First-principles data

At the transition-state theory on optB88-vdW//r²SCAN+rVV10 level, the reaction O-H* + APTES → O-Si(OEt)2(C3H8N)* + EtOH (APTES = (3-aminopropyl)triethoxysilane) on a-Al2O3 with an OH site density of 7.2 sites/nm² (cell footprint 1.11 nm², gas pressure set to 10 Pa) (remark: not checked against measurements; one patch of a glass that a learned potential made; the slab has a lower form) shows a −k_B d ln k_des/d(1/T) of the gaseous product at 250 °C of 1.03 eV and a base-10 logarithm of the product desorption rate constant in s⁻¹ at 250 °C of 7.2.
According to r²SCAN+rVV10//rev-vdW-DF2, SiOC(CF3)(CHC(CF3)(O)) adsorbed on Ru(0001) (remark: the same calculation in rev-vdW-DF2 missed its lab check) has a formation energy referenced to gas-phase H2O, CH4, SiH4, HF and H2 of 6.64 eV.
At the harmonic transition-state theory on RPBE//rev-vdW-DF2 level, CH3Cl(a) → CH3(a) + Cl(a) on the Rh(111) facet shows a log10 of the forward rate coefficient in s⁻¹ at 200 °C of 3.0, a log10 of the forward rate coefficient in s⁻¹ at 300 °C of 4.8, a log10 of the forward rate coefficient in s⁻¹ at 400 °C of 6.1, a log10(k_rev/s⁻¹) at 300 °C, per site at unit coverages of -2.0 and a log₁₀ of the surface reaction probability per collision from the gas phase at 300 °C of -11.3.
According to ωB97M-V//ωB97X-D3(BJ), the gas-phase dissociation AlH2(tBu)⁻ → AlH(tBu)⁻ + H (remark: not checked against measurements) has an E_diss at 0 K of 2.71 eV.
According to r²SCAN+rVV10, one Pd atom on free-standing pristine monolayer 1T-TiS2 (at the transition state for passing through) has a deformation energy of the sheet of 2.52 eV.
At the optB88-vdW//rev-vdW-DF2 level, ZnCl + H → Zn + HCl (all species adsorbed on W(110)) (remark: the same calculation in rev-vdW-DF2 missed its lab check; no saddle was found on the path) shows an energy of the highest point on the proposed path relative to the reactants adsorbed separately of 2.16 eV.
According to r²SCAN-D4//PBE0-D3(BJ), the gas-phase reaction MoOF4 → MoOF3 + F has a BDE at 298 K of 464.3 kJ/mol.
At the r²SCAN+rVV10 level, HfCl4 adsorbed on a free sheet of graphene (coverage 0.77 per nm², intact) shows a net QTAIM charge of the adsorbate of 0.00 e and an adsorption-induced work function change of 0.08 eV.
At the a collision-limit estimate on ωB97M-V//PBE0-D3(BJ) level, the gas-phase reaction MoF2 → MoF + F (remark: not checked against measurements) shows a log10 k_∞ (s⁻¹), upper bound, 200 °C of -40.3, a log10 k_∞ (s⁻¹), upper bound, 300 °C of -30.5 and a log10 k_∞ (s⁻¹), upper bound, 400 °C of -23.6.
At the r²SCAN level, Ca/Si co-substituted wurtzite AlN with cation-site fractions of 16.7% Ca and 16.7% Si (stress-free, Al32Ca8Si8N48 SQS supercell, one configuration) (remark: not checked against measurements) shows a unit-cell edge length a of 3.185 Å and a c lattice parameter of 5.087 Å.
At the HSE06 level, a Bi-for-Si substitution (Bi_Si) in alpha-quartz O2Si (P3221) (remark: spin-orbit coupling matters here, and is left out; a charge may not be stable; the host's gap may be too narrow; this method missed its lab check) shows an ε(-/3-) − E_v of 7.59 eV and an E_c − ε(-/3-) of 0.23 eV.
According to RPBE//rev-vdW-DF2, Al-covered Ir(100) surface (atomic Al adlayer) (slab area 1.19 × 10⁻¹⁴ cm² per cell) (remark: not checked against measurements) has an average formation energy per adsorbate at a coverage of 0.8 nm⁻², relative to bulk Al of -1.83 eV, an average formation energy per adsorbate at a coverage of 3.4 nm⁻², relative to bulk Al of -1.76 eV, an average formation energy per adsorbate at a coverage of 5.0 nm⁻², relative to bulk Al of -1.74 eV, an average formation energy per adsorbate at a coverage of 6.7 nm⁻², relative to bulk Al of -1.72 eV, an average formation energy per adsorbate at a coverage of 8.4 nm⁻², relative to bulk Al of -1.58 eV and an average formation energy per adsorbate at a coverage of 10.1 nm⁻², relative to bulk Al of -1.46 eV.
At the rev-vdW-DF2//r²SCAN+rVV10 level, MoCl5 adsorbed on a full inhibitor layer of trichloro(propyl)silane (bound by Si(nPr)Cl3 + H* → SiC3H7Cl2* + HCl; 2.6 per nm²), less one molecule per cell, on a-Si3N4 with 4.3 NH2/nm² and 4.3 NH/nm² (1.16 nm² of surface per supercell) (remark: not checked against measurements; one patch of a glass that a learned potential made; the slab has a lower form) shows a molecular adsorption energy (negative if bound) of -0.54 eV.
According to GGA-PBEsol, HfO2 in the tetragonal P42/nmc structure with Nb replacing 12.5% of the cations and N replacing 6.25% of the anions (stress-free, Hf28Nb4O60N4 SQS supercell, one configuration) (remark: the same calculation in r2SCAN+rVV10 missed its lab check; the tetragonal cell is distorted, and is tetragonal only on average) has a ⟨ε^S⟩, static relative permittivity of 45.3, a smallest principal component of the clamped static dielectric tensor of 19.9, an intermediate principal clamped static permittivity ε^S of 56.1 and a largest principal static relative permittivity ε^S of 60.1.
At the GGA-PBEsol level, monoclinic (P21/c) ZrO2 with Sr on 6.25% of the cation sites and compensating vacancies on 3.12% of the O sites, with the dopants filling adjacent cation planes in turn, normal to the polar phase's b axis (stress-free, Zr30Sr2O62 cell) shows a ⟨ε^S⟩, static relative permittivity of 20.8, a smallest principal component of the clamped static dielectric tensor of 17.4, an intermediate principal clamped static permittivity ε^S of 22.1 and a largest principal static relative permittivity ε^S of 23.0.
At the DD-r²SCAN level, a Co-for-Zr substitution (Co_Zr) in m-O2Zr (M_tot = 4 μ_B at q = -1, M_tot = 3 μ_B at q = -2) shows an ε(-/2-) − E_v of 2.42 eV and an E_c − ε(-/2-) of 3.59 eV.